First-principles data

Q: What does r²SCAN+rVV10 give for the reaction O-H* + SiMe3Cl + NH3 → O-SiMe3* + NH3·HCl (first ligand exchange) on α-cristobalite SiO₂(101) with single silanols (one OH per surface Si) at 4.9 per nm² (periodic surface cell, 1.63 nm²) (remark: the saddle covers only a later part of the step)?
A: The zero point energy correction to the activation barrier from the path's start is -0.09 eV and the ZPE correction to the apparent activation barrier, measured from the separated reactants is 0.06 eV.

Task: estimate the transition-state theory on HSE06-D3(BJ)//r²SCAN+rVV10 result for the reaction ZnEt2 → ZnEt* + Et* (ZnEt2 = diethylzinc) on amorphous Al₂O₃ film surface with an areal OH density of 7.2/nm² (1.11 nm² slab cell, gas phase at 10 Pa) (remark: r2SCAN+rVV10 missed its lab check on sticking probabilities; a higher saddle may lie on the way; a lower path may exist; one patch of a glass that a learned potential made; other bonds change too; the slab has a lower form; with estimated vibrations).
Answer: log10[k(250 °C)/s⁻¹] for the adsorbed precursor state reacting 0.8

Task: estimate the HSE06 (partly with r²SCAN force constants) + T-matrix and Boltzmann transport result for boron vacancies in cubic BAs (1×10²⁰ cm⁻³ of defects in the -3 charge state, neglecting phonon-carrier scattering) (remark: the same calculation in r2SCAN missed its lab check on dopants that give free carriers; from a small supercell, whose images affect the defect strongly; a lower structure may have been missed; this charge state may not be the stable one).
Answer: relative reduction in κph (300 K) 93 % and Δ(1/κ) at 300 K 7.7 m K/kW

Task: estimate the PBEsol (partly with r²SCAN force constants) + T-matrix and Boltzmann transport result for substitutional B on the Ga site (BGa) in beta-Ga₂O₃ [C2/m] (tetrahedral Ga site, neutral, B relaxed off the site, 1e20 defects/cm³, axes b < c < a) (remark: the same calculation in r2SCAN missed its lab check).
Answer: lattice thermal conductivity κ_lat in the [100] direction at 300 K 11.1 W/(m K), κL along b at 300 K 18.0 W/(m K) and lattice thermal conductivity κL along c* at 300 K 14.0 W/(m K)

Task: estimate the B2GP-PLYP-D3(BJ)//ωB97X-D3(BJ) result for the gas-phase electron-impact dissociative ionization e + RuI₂(CO) → RuI₂⁺ + CO + 2e (remark: not checked against measurements; a ground state's spin is unsure).
Answer: thermodynamic threshold energy at 0 K 10.35 eV

Task: estimate the LAK on r²SCAN geometries result for a Ga atom (neighbours O at 1.81, 1.85 and 1.94 Å; nearest metal Ga at 2.97 Å; 1.79 Å from the defect) with the most spin in its sphere at an O vacancy holding two H (charge +1; as H2; the missing O was bonded to 1 In and 2 Ga; nearest metals Ga at 1.8 Å, In at 2.1 Å, Ga at 3.0 Å, Ga at 3.0 Å and Ga at 3.2 Å) in amorphous In-Ga oxide (In:Ga = 1:1) (remark: a learned potential made the glass; it may ionize in a larger cell; this form is never the stable one in HSE06).
Answer: s-like net spin within the atom's PAW radius 0.099 electrons, atomic p spin population (PAW sphere) 0.091 electrons and d-projected spin population within the atomic PAW sphere 0.003 electrons

Q: What does LAK on r²SCAN geometries give for bulk ZnO (P63mc) in which cadmium occupies 2.78% of the zinc positions (impurity density 1.2×10²¹ cm⁻³) (periodic charge-neutral doping, pristine r2SCAN lattice constants, SOC not included) (remark: not checked against measurements)?
A: The impurity scattering potential for electrons (rms matrix element times cell volume) at q = 0.60 Å⁻¹ and 1.05 eV from the conduction band edge is 42 eV Å³.

Task: estimate the scalar-relativistic Hartree-Fock result for the Ni–Sr pair (neutral atoms, isolated) (spin-polarized (unrestricted), lowest state found) (remark: unlike r2SCAN's).
Answer: net number of unpaired spins at a separation of 1.8 Å 2 and net number of unpaired spins at a separation of 2 Å 2

Q: What does rev-vdW-DF2 give for a single O-for-Si substitution 4.6 Å deep in the Si/Ti-terminated C54-TiSi₂(131) slab (lattice parameters a < b < c, O moves off the lattice site on relaxation) (remark: this method missed its lab check on pure metals)?
A: The substitution energy of O for Si (O referenced to gas-phase H₂O minus H₂, Si to solid Si) is 1.70 eV.

Q: What does ωB97M(2)//PBE0-D3(BJ) give for the gas-phase reaction MoCpEt(CO)3 + SiH4 → MoCpH(CO)3 + SiH3Et (remark: not checked against measurements)?
A: The enthalpy of reaction at 298 K is -69.1 kJ/mol.

Q: What does DD-PBE0 on HSE06 geometries give for the Li–N complex (LiZn–NO) in monoclinic InGaZnO₄ [P2/m] (Ga and Zn ordered in rows, charge +1, spin 1/2, on the O site with 2 Ga and 2 Zn at a mean 2.03 Å, about C1 symmetry, nucleus: Zn with 4 O at 1.95 to 2.21 Å, 2.34 Å from the atom with the most spin) (remark: this charge is never the stable one)?
A: The CQ(⁶⁷Zn) is 29.8 MHz and the ∫(ρ↑ − ρ↓) dV over the atom's Voronoi cell is 0.037 electrons.

Q: What does HSE give for the F–H complex (F_O–Hᵢ) in monoclinic HfO₂ (charge +1, spin 1/2, on the O site with 3 Hf at a mean 2.08 Å, about C1 symmetry, nucleus: Hf with 7 O at 2.03 to 2.29 Å, 3.53 Å from the atom with the most spin) (remark: hardly checked against measurements for such a metal; this charge is never the stable one; the orbital term is left out, and may be large; the isotropic part lacks core polarization)?
A: The A_iso(¹⁷⁷Hf) is 14.5 MHz and the b(¹⁷⁷Hf) in A∥ = a + 2b is -0.41 MHz.

Task: estimate the r²SCAN+rVV10 result for a 3-layer stack of InSe in AbbA BccB AbbA stacking (notation starts at the bottom, capitals mark anions, charge added by symmetric dual gating, carriers thermalized at 300 K, structure kept fixed, step is the potential change from the lower vacuum to the upper, each extrapolated to the plane centered between the outermost atoms) (remark: this method missed its lab check).
Answer: electrostatic potential difference across the stack at an electron concentration of 3×10¹³ cm⁻² 0.0 mV

Q: What does RPBE + Boltzmann transport with electron-phonon scattering give for beta-MoB [Cmcm] (axes c < a < b) (remark: the same calculation in r2SCAN missed its lab check on Hall coefficients for a constant mean free path)?
A: The initial slope dρ_H/dB of the ordinary Hall resistivity for B ∥ a at 295 K (negative if electron-like) is -0.734 ×10⁻¹⁰ m³/C, the ordinary RH at 295 K (H ∥ b, low-field limit, negative if electron-like) is -0.800 ×10⁻¹⁰ m³/C, the low-field ordinary RH (295 K, H ∥ c) is -1.90 ×10⁻¹⁰ m³/C, the ordinary Hall coefficient R0 in the weak-field limit at 295 K, averaged over directions (negative for electron-like carriers) is -1.15 ×10⁻¹⁰ m³/C and the lattice-scattering-limited Hall mobility at 295 K based on averages over directions is 8.2 cm²/(V s).

Task: estimate the r²SCAN result for Zn at an interstitial site (Znᵢ) in diamond cubic Si [Fd3̄m] (remark: may be far off, from a poor partition).
Answer: net atomic charge of Zn from Bader analysis, defect charge state +2 0.58 e, net atomic charge of Zn from Bader analysis, defect charge state +1 0.36 e and net atomic charge of Zn from Bader analysis, defect charge state 0 0.16 e

Task: estimate the r²SCAN+rVV10 result for the reaction [CH3S]* + Mo(CO)6 → [CH3S]Mo(CO)5* + CO at a full inhibitor layer of methanethiol (bound by MeSH → CH3S* + ½ H2; 8.1 per nm²) on clean (110) surface of tungsten (simulation cell cross-section 1.48 nm²) (remark: not checked against measurements; a higher saddle may lie on the way; from a constrained structure, not a true saddle).
Answer: energy of the transition state with respect to the separated reactants 2.51 eV and activation energy Ea referenced to the adsorbed state 2.95 eV